{"formula": "CsRbSnI6", "sg": "P4/nmm", "xc": "GGA-PBEsol", "total energy with respect to the F-43m-ordered phase [meV atom⁻¹]": -0.393}